MACE-MPA-0 (machine-learned potential) gives NbRhZr2 (P4/mmm, tetragonal) (remark: without LO-TO splitting) a highest phonon wavenumber at q = 0 (without LO–TO splitting) of 191 cm⁻¹.
r²SCAN predicts that AlGa2InSb4 (P3m1, trigonal) (remark: without LO-TO splitting) has a highest phonon wavenumber at q = 0 (without LO–TO splitting) of 321 cm⁻¹.